Compound; Case; Functional; Remark; Result
the gas-phase reaction Nb(OEt)5 → Nb(OH)(OEt)4 + C2H4; -; ωB97M(2)//PBE0-D3(BJ); not checked against measurements; ΔH^‡(298 K), single step 254.9 kJ/mol
gas-phase reaction Hf(CH3)2Cp2 → Hf(CH2)Cp2 + CH4; -; PBE0-D3(BJ); "the same calculation in ωB97M-V missed its lab check on main-group barriers; the saddle lies below the separated products"; "ΔH‡_298 (single step) 168.0 kJ/mol; ΔS‡(298 K, 1 bar), single step -18 J/(mol K)"
gas-phase reaction TiCl4 + Si(CH3)(OSiH3)3 → Ti(CH3)Cl3 + SiCl(OSiH3)3; "second reactant: a molecular model of a methyl; surface modeled: a low-k organosilicate"; PW6B95-D3(BJ)//ωB97X-D3(BJ); "not checked against measurements; another of the model's groups binds in the highest saddle, which may lie too low"; 298 K activation enthalpy for the singlet channel measured from the separated-reactant asymptote 142.4 kJ/mol
gas-phase reaction TeH(nPr) → Te + C3H8; -; PBE0-D3(BJ); "not checked against measurements; the products need a change of spin"; "ΔH^‡(298 K), single step 155.4 kJ/mol; one-step activation entropy at 298 K and 1 bar 0 J/(mol K)"